DFT results

Q: What does HSE06 give for LiCaScF6 [P-6]?
A: The lowest q = 0 optical phonon frequency ν_opt (minus sign if imaginary) is -118.1 1/cm.

Task: estimate the HSE06 result for beta′-MoO3 [#14].
Answer: computed band-gap energy 2.5 eV
When MoO3 (Pnma) is measured, the band gap is 2.9 eV.

Task: estimate the LDA result for ZrSHCl [R3m] (+2.4% uniaxial strain along [1-100]).
Answer: computed band-gap energy 1.9 eV

Task: estimate the PBEsol+DMFT result for isoferroplatinum (Pt3Fe).
Answer: max. long-lived d moment (PM state) 2.920 μB and maximum short-time (τ = 0) d-shell moment 3.058 μB